DFT results

When an O atom (bonded to 1 In and 3 Zn at 1.94 to 2.15 Å) in a-InZnO (In:Zn = 1:3) (pristine, quenched model 6) is calculated with LAK on r2SCAN geometries (remark: such values missed their lab check; a learned potential made the glass), the C_Q(¹⁷O) is -1.97 MHz.

When an O atom (bonded to 2 In and 1 Ga; 2.73 Å from the defect) at two interstitial H from a split H2 (charge 0; as one H on metal and a hydroxyl; the metals nearest to either H are In at 1.9 Å, In at 2.4 Å, Ga at 2.4 Å, In at 2.5 Å and In at 2.9 Å) in a-InGaO (In:Ga = 3:1) is calculated with HSE06 on r2SCAN geometries (remark: such values missed their lab check; a learned potential made the glass), the C_Q(¹⁷O) is 4.94 MHz.

We ran DFT (r2SCAN) on an O atom (bonded to 4 Zn; 3.07 Å from the defect) at interstitial H (charge +1; as a hydroxyl; nearest metals Ga at 2.4 Å, Zn at 2.5 Å, Zn at 2.5 Å, Zn at 2.7 Å and Zn at 2.7 Å) in amorphous Ga-Zn oxide (Ga:Zn = 1:2) (remark: such values missed their lab check; a learned potential made the glass; includes a lasting rearrangement of the glass) and found that its C_Q(¹⁷O) is 2.27 MHz and its electric-field-gradient (EFG) asymmetry η is 0.71.

We ran LAK on r2SCAN geometries on an O atom (neighbours Zn at 1.95 Å (which has 4 O), Ga at 2.02 Å (4 O), In at 2.18 Å (5 O), Zn at 2.23 Å (4 O); 2.81 Å from the defect) at an O vacancy holding one H (charge +1; as H on metal; the missing O was bonded to 1 Ga and 3 Zn; nearest metals Zn at 2.0 Å, Zn at 2.2 Å, Ga at 2.3 Å, Zn at 2.7 Å and Zn at 3.3 Å) in amorphous In-Ga-Zn oxide (In:Ga:Zn = 2:1:2) (remark: such values missed their lab check; a learned potential made the glass) and found that its C_Q(¹⁷O) is 3.75 MHz and its electric-field-gradient (EFG) asymmetry η is 0.70.

We ran DFT (r2SCAN) on an O atom (bonded to 1 Ga and 2 Zn; 3.14 Å from the defect) at interstitial H (charge -1; as H on metal; nearest metals Zn at 1.6 Å, Zn at 1.7 Å, Ga at 3.2 Å, Ga at 3.2 Å and Ga at 3.5 Å) in a-GaZnO (Ga:Zn = 1:1) (remark: such values missed their lab check; a learned potential made the glass; usually not the lowest form at this charge; includes a lasting rearrangement of the glass) and found that its C_Q(¹⁷O) is 4.97 MHz and its electric-field-gradient (EFG) asymmetry η is 0.62.

We ran HSE06 on r2SCAN geometries on an O atom (bonded to 1 In, 1 Ga and 2 Zn; 3.44 Å from the defect) at an O vacancy (charge 0; the missing O was bonded to 3 In and 1 Ga; nearest metals In at 1.9 Å, In at 2.1 Å, In at 2.3 Å, Ga at 2.9 Å and Zn at 3.3 Å) in a-In–Ga–Zn–O with cation ratio In:Ga:Zn = 3:1:2 (remark: such values missed their lab check; a learned potential made the glass) and found that its C_Q(¹⁷O) is -3.52 MHz.

We ran HSE06 on r2SCAN geometries on an O atom (bonded to 1 In, 1 Ga and 2 Zn; 3.43 Å from the defect) at interstitial H (charge +1; as a hydroxyl; nearest metals Zn at 2.3 Å, Zn at 2.4 Å, Zn at 2.6 Å, In at 2.8 Å and Zn at 3.0 Å) in a-In–Ga–Zn–O with cation ratio In:Ga:Zn = 5:1:3 (remark: such values missed their lab check; a learned potential made the glass) and found that its C_Q(¹⁷O) is 3.10 MHz.

We ran DFT (r2SCAN) on an O atom (bonded to 3 Ga; 3.70 Å from the defect) at interstitial H (charge +1; as a hydroxyl; nearest metals Ga at 2.4 Å, Zn at 2.5 Å, Ga at 3.0 Å, Ga at 3.1 Å and Ga at 3.2 Å) in a-GaZnO (Ga:Zn = 5:1) (remark: such values missed their lab check; a learned potential made the glass) and found that its C_Q(¹⁷O) is 6.35 MHz and its electric-field-gradient (EFG) asymmetry η is 0.16.

We ran r2SCAN with semicore states on an O atom (bonded to 1 In and 2 Ga at 1.86 to 2.19 Å) in amorphous In-Ga oxide (In:Ga = 1:1) (defect-free, quenched sample 7) (remark: such values missed their lab check; a learned potential made the glass) and found that its C_Q(¹⁷O) is 6.36 MHz.

We ran HSE06 on r2SCAN geometries on an O atom (bonded to 1 In, 1 Ga and 1 Zn; 2.97 Å from the defect) at an O vacancy holding one H (charge +1; as H on metal; the missing O was bonded to 2 In and 2 Zn; nearest metals Zn at 2.0 Å, In at 2.3 Å, In at 2.3 Å, Zn at 3.0 Å and Zn at 3.1 Å) in a-In–Ga–Zn–O with cation ratio In:Ga:Zn = 2:1:3 (remark: such values missed their lab check; a learned potential made the glass) and found that its C_Q(¹⁷O) is 5.42 MHz.

When an O atom (bonded to 3 Ga; 2.79 Å from the defect) (the lower in coupling of 2 such) at an O vacancy holding one H (charge +1; as H on metal; the missing O was bonded to 3 Ga; nearest metals Ga at 1.9 Å, Ga at 2.2 Å, Ga at 2.2 Å, Ga at 3.2 Å and Ga at 3.4 Å) in amorphous Ga₂O₃ is calculated with DFT (r2SCAN) (remark: such values missed their lab check; a learned potential made the glass), the C_Q(¹⁷O) is 4.63 MHz and the electric-field-gradient (EFG) asymmetry η is 0.58.

We ran HSE06 on r2SCAN geometries on an O atom (bonded to 2 In and 1 Ga; 3.76 Å from the defect) at an O vacancy (charge +2; the missing O was bonded to 1 In and 2 Ga; nearest metals Ga at 2.2 Å, In at 2.2 Å, Ga at 2.8 Å, Zn at 3.0 Å and In at 3.1 Å) in a-In–Ga–Zn–O with cation ratio In:Ga:Zn = 2:3:1 (remark: such values missed their lab check; a learned potential made the glass) and found that its C_Q(¹⁷O) is 5.26 MHz.

When an O atom (bonded to 4 Zn at 1.90 to 1.97 Å) in a-InZnO (In:Zn = 1:5) (pristine, quenched model 5) is calculated with r2SCAN with semicore states (remark: such values missed their lab check; a learned potential made the glass), the C_Q(¹⁷O) is 1.53 MHz.

We ran DFT (r2SCAN) on an O atom (bonded to 2 In and 2 Zn; 3.35 Å from the defect) (the lower in coupling of 2 such) at an O vacancy (charge 0; the missing O was bonded to 1 In and 2 Zn; nearest metals Zn at 1.7 Å, In at 1.8 Å, Zn at 2.3 Å, Zn at 3.4 Å and Zn at 3.5 Å) in a-InZnO (In:Zn = 1:1) (remark: such values missed their lab check; a learned potential made the glass; the structure isn't a minimum in HSE06) and found that its C_Q(¹⁷O) is -1.18 MHz and its electric-field-gradient (EFG) asymmetry η is 0.80.

We ran r2SCAN with semicore states on an O atom (bonded to 4 Zn at 1.94 to 2.05 Å) in amorphous Ga-Zn oxide (Ga:Zn = 1:5) (defect-free, quenched sample 5) (remark: such values missed their lab check; a learned potential made the glass) and found that its C_Q(¹⁷O) is -2.43 MHz.

When an O atom (bonded to 1 Ga and 3 Zn at 1.91 to 2.07 Å) in amorphous In-Ga-Zn oxide (In:Ga:Zn = 1:1:2) (defect-free, quenched sample 8) is calculated with LAK on r2SCAN geometries (remark: such values missed their lab check; a learned potential made the glass; the sign means little, as η is near 1), the C_Q(¹⁷O) is -3.08 MHz.